Computed values

## acetylacetone (enol) adsorbed on AlN(10-10), with one OH on each top Al and one H on each top N, associative (non-dissociative) adsorption at 1.08 nm⁻²
RPBE-D3//r²SCAN+rVV10 results
remark: not checked against measurements; the surface is metastable, as it has a lower form
E$_{ads}$ (negative for stable adsorption): -0.56 eV

## trisilylamine adsorbed on hydroxylated bixbyite In2O3(111), with 3.4 bridging OH per nm², associative (non-dissociative) adsorption at 0.56 nm⁻²
rev-vdW-DF2//r²SCAN+rVV10 results
remark: not checked against measurements; at best metastable, as a reacted form is lower in r2SCAN+rVV10; a bond of the surface opens
E$_{ads}$ (negative for stable adsorption): -0.92 eV

## CuI adsorbed on Al-terminated θ-CuAl2(001) precovered with 6.8 CH3 per nm², 1.46 nm² cell
RPBE//rev-vdW-DF2 results
remark: the same calculation in rev-vdW-DF2 missed its lab check on clean surfaces; the surface itself rearranges; the layer rearranges into a higher form than its reference, and a lower one may exist
adsorption energy (negative values indicate binding): -1.82 eV
ΔE$_{ads}$ relative to the clean surface (positive = weaker adsorption): 0.74 eV

## CH$_{2}$CHCH$_{2}$-precovered Rh(211) (2.8 CH$_{2}$CHCH$_{2}$ per nm²) with adsorbed H$_{2}$O, surface cell area 1.07 nm²
RPBE//rev-vdW-DF2 results
remark: the same calculation in rev-vdW-DF2 missed its lab check on clean surfaces
adsorption energy (negative values indicate binding): 0.10 eV
ΔE$_{ads}$ relative to the clean surface (positive = weaker adsorption): 0.33 eV

## Si$_{3}$H$_{8}$ on Si-terminated tetragonal WSi$_{2}$(112) with 12.9 preadsorbed O atoms per nm², surface cell area 1.24 nm²
r²SCAN+rVV10//rev-vdW-DF2 results
remark: the same calculation in rev-vdW-DF2 missed its lab check on clean surfaces; the surface itself rearranges; it may split as it lands; may include a further rebuilding of the surface
adsorption energy (negative values indicate binding): -0.78 eV
ΔE$_{ads}$ relative to the clean surface (positive = weaker adsorption): -0.25 eV

## (CH$_{3}$)$_{3}$CN-precovered Mo(321) (3.0 (CH$_{3}$)$_{3}$CN per nm²) with adsorbed H$_{2}$O, surface cell area 1.67 nm²
optB88-vdW//rev-vdW-DF2 results
remark: the same calculation in rev-vdW-DF2 missed its lab check on clean surfaces; the layer rearranges into a lower form than its reference; the search may have missed a lower arrangement of the layer
adsorption energy (negative values indicate binding): -0.79 eV

## CH$_{3}$ adsorbed on the AlCl-precovered (4.4 nm⁻²), Al/Co-terminated CoAl(110) surface, surface cell area 0.91 nm²
optB88-vdW//rev-vdW-DF2 results
remark: the same calculation in rev-vdW-DF2 missed its lab check on clean surfaces
adsorption energy (negative values indicate binding): -2.20 eV
ΔE$_{ads}$ relative to the clean surface (positive = weaker adsorption): -0.02 eV

## Al(CH$_{3}$)$_{3}$ adsorbed on Ru(0001) already carrying 9.8 O adatoms per square nanometre, surface cell area 1.02 nm²
RPBE//rev-vdW-DF2 results
remark: the same calculation in rev-vdW-DF2 missed its lab check on clean surfaces; an adsorbed state may be short-lived
adsorption energy (negative values indicate binding): 0.29 eV
ΔE$_{ads}$ relative to the clean surface (positive = weaker adsorption): 0.65 eV

## HCOOH adsorbed on Ge(100)-(2×1), with one OH and one H on each dimer, and every OH on the same side of the row, coverage 0.78 per nm², intact
RPBE-D3//r²SCAN+rVV10 results
remark: not checked against measurements
E$_{ads}$ (negative for stable adsorption): -0.70 eV

## Ir(acac)(CO)2 adsorbed on Ir(211) precovered with 7.7 NH per nm², 1.82 nm² cell, acac: acetylacetonate
rev-vdW-DF2 results
remark: this method missed its lab check on clean surfaces; it may split as it lands
adsorption energy (negative values indicate binding): -2.18 eV
ΔE$_{ads}$ relative to the clean surface (positive = weaker adsorption): 2.17 eV

## Ta(NMe2)5 adsorbed on GaN(0001), with OH on three in four of the top Ga atoms and H2O on the rest, associative (non-dissociative) adsorption at 0.95 nm⁻²
rev-vdW-DF2//r²SCAN+rVV10 results
remark: not checked against measurements; the slab has an unscreened polarization field; the surface is metastable, as it has a lower form
E$_{ads}$ (negative for stable adsorption): -0.65 eV

## H2 adsorbed on Al-terminated γ-TiAl(110) precovered with 17.5 Al per nm², surface cell area 1.37 nm²
r²SCAN+rVV10//rev-vdW-DF2 results
remark: the same calculation in rev-vdW-DF2 missed its lab check on clean surfaces; an adsorbed state may be short-lived; the slab's lower magnetic state isn't used
adsorption energy (negative values indicate binding): -0.02 eV
ΔE$_{ads}$ relative to the clean surface (positive = weaker adsorption): 0.02 eV

## SiH$_{2}$Cl$_{2}$ adsorbate on the Si-terminated (011) surface of PtSi (axis setting b < a < c) precovered with 15.8 Si atoms per nm², surface cell area 1.58 nm²
RPBE//rev-vdW-DF2 results
remark: the same calculation in rev-vdW-DF2 missed its lab check on clean surfaces; the search may have missed a lower arrangement of the layer
adsorption energy (negative values indicate binding): 0.23 eV
ΔE$_{ads}$ relative to the clean surface (positive = weaker adsorption): 0.01 eV

## CO on alpha-Al$_{2}$O$_{3}$(1$\bar{1}$02) bearing 4.1 singly coordinated OH and 4.1 bridging OH per nm², associative (non-dissociative) adsorption at 0.82 nm⁻²
HSE06-D3//r²SCAN+rVV10 results
remark: not checked against measurements
E$_{ads}$ (negative for stable adsorption): -0.76 eV

## SiH$_{3}$(NiPr$_{2}$) adsorbed on bare hexagonal La$_{2}$O$_{3}$(0001), associative (non-dissociative) adsorption at 0.83 nm⁻²
rev-vdW-DF2//r²SCAN+rVV10 results
remark: not checked against measurements
E$_{ads}$ (negative for stable adsorption): -0.80 eV

## SiH2I2 adsorbed on 4H-SiC(0001), with one H on each top Si atom, coverage 1.02 per nm², intact
ωB97M-V//r²SCAN+rVV10 results
remark: not checked against measurements
E$_{ads}$ (negative for stable adsorption): -0.42 eV

## N$_{2}$H$_{4}$ + bare wurtzite ZnO(10$\bar{1}$0) system, associative (non-dissociative) adsorption at 0.75 nm⁻²
rev-vdW-DF2//r²SCAN+rVV10 results
E$_{ads}$ (negative for stable adsorption): -1.83 eV

## adsorbed cyclo[CH(CH$_{2}$CH$_{3}$)CH$_{2}$CH$_{2}$CH$_{2}$CH$_{2}$] on the Al-terminated Ni$_{2}$Al$_{3}$(10$\bar{1}$1) surface
optB88-vdW//rev-vdW-DF2 results
remark: the same calculation in rev-vdW-DF2 missed its lab check
adsorption energy (negative values indicate binding): -0.69 eV
reaction energy of formation from gaseous CH$_{4}$ and gaseous H$_{2}$: 3.96 eV

## CoCp(CO)2 adsorbed on bare GaAs(110), associative (non-dissociative) adsorption at 0.74 nm⁻²
rev-vdW-DF2//r²SCAN+rVV10 results
remark: the same calculation in r2SCAN+rVV10 missed its lab check
E$_{ads}$ (negative for stable adsorption): -0.56 eV

## W(CO)$_{6}$ adsorption on clean P4_2/mnm SnO$_{2}$(110), associative (non-dissociative) adsorption at 0.78 nm⁻²
RPBE-D3//r²SCAN+rVV10 results
remark: not checked against measurements; depends on the slab's thickness
E$_{ads}$ (negative for stable adsorption): -0.63 eV

## Ni(iPr-amd)2 adsorbed on Ni/Si-terminated NiSi(111) precovered with 0.6 iPr-amd per nm², 1.54 nm² cell, iPr-amd: N,N'-diisopropylacetamidinate
RPBE//rev-vdW-DF2 results
remark: the same calculation in rev-vdW-DF2 missed its lab check on clean surfaces; the surface itself rearranges
adsorption energy (negative values indicate binding): 1.70 eV

## atomic I adsorbed on Al/Rh-terminated RhAl(110) precovered with 6.9 Cl per nm², 1.01 nm² cell
rev-vdW-DF2 results
remark: this method missed its lab check on clean surfaces
adsorption energy (negative values indicate binding): -2.42 eV
ΔE$_{ads}$ relative to the clean surface (positive = weaker adsorption): 0.71 eV

## H$_{2}$ adsorbed on aluminum-terminated RuAl(100) after deposition of 14.9 at./nm² of aluminum, surface cell area 1.07 nm²
rev-vdW-DF2 results
remark: this method missed its lab check on clean surfaces; the layer is metastable
adsorption energy (negative values indicate binding): -0.06 eV
ΔE$_{ads}$ relative to the clean surface (positive = weaker adsorption): -0.01 eV

## Ni(CH$_{2}$CHCH$_{2}$)$_{2}$ adsorbed on Ni-terminated δ-Ni$_{2}$Si(100) (axes b < a < c) precovered with 5.7 Cl per nm², surface cell area 1.05 nm²
RPBE//rev-vdW-DF2 results
remark: the same calculation in rev-vdW-DF2 missed its lab check on clean surfaces
adsorption energy (negative values indicate binding): 0.59 eV

## ZnEt2 adsorbed on bare anatase TiO2(001), associative (non-dissociative) adsorption at 0.78 nm⁻²
rev-vdW-DF2//r²SCAN+rVV10 results
remark: not checked against measurements; the real surface's reconstruction is left out; the surface is metastable, as it has a lower form; at best metastable, as a reacted form is lower in r2SCAN+rVV10; a bond of the surface opens
E$_{ads}$ (negative for stable adsorption): -1.11 eV

## Ni(iPr-dad)2 adsorbed on Al/Ni-terminated NiAl(110) precovered with 4.9 C2H5 per nm², 1.64 nm² cell, iPr-dad: 1,4-diisopropyl-1,4-diazabutadiene
optB88-vdW//rev-vdW-DF2 results
remark: the same calculation in rev-vdW-DF2 missed its lab check on clean surfaces
adsorption energy (negative values indicate binding): -1.16 eV
ΔE$_{ads}$ relative to the clean surface (positive = weaker adsorption): 0.23 eV

## acetic acid adsorbed on fluorinated rutile GeO2(110), with 5.6 terminal F and 5.6 bridging F per nm², associative (non-dissociative) adsorption at 0.93 nm⁻²
RPBE-D3//r²SCAN+rVV10 results
remark: not checked against measurements; depends on the slab's thickness; at best metastable, as a reacted form is lower in r2SCAN+rVV10
E$_{ads}$ (negative for stable adsorption): -0.36 eV

## acetic acid adsorbed on zinc-blende ZnS(110), with one H2S for each top Zn, a third of them split into SH and H, coverage 0.82 per nm², intact
r²SCAN+rVV10 results
remark: not checked against measurements
E$_{ads}$ (negative for stable adsorption): -0.71 eV

## Ti(CH3)2Cp2 adsorbed on Si-terminated C54-TiSi2(111) precovered with 7.7 CH3 per nm², surface cell area 1.82 nm²
r²SCAN+rVV10//rev-vdW-DF2 results
remark: the same calculation in rev-vdW-DF2 missed its lab check on clean surfaces; the surface itself rearranges
adsorption energy (negative values indicate binding): -0.63 eV
ΔE$_{ads}$ relative to the clean surface (positive = weaker adsorption): 0.08 eV

## TiCl4 adsorbed on Al-terminated Al3Ti(110) precovered with 3.6 CH3CH(CH2)CH3 per nm², 1.4 nm² cell
RPBE//rev-vdW-DF2 results
remark: the same calculation in rev-vdW-DF2 missed its lab check on clean surfaces
adsorption energy (negative values indicate binding): 0.31 eV

## Zr(NMe2)4 adsorbed on fluorinated bixbyite Y2O3(111), with 3.1 bridging F per nm², associative (non-dissociative) adsorption at 0.52 nm⁻²
rev-vdW-DF2//r²SCAN+rVV10 results
remark: not checked against measurements
E$_{ads}$ (negative for stable adsorption): -2.19 eV

## HNMe2 adsorbed on α-quartz SiO2(0001) with 9.7 F per nm², coverage 0.70 per nm², intact
ωB97M-V//r²SCAN+rVV10 results
remark: not checked against measurements
E$_{ads}$ (negative for stable adsorption): -0.93 eV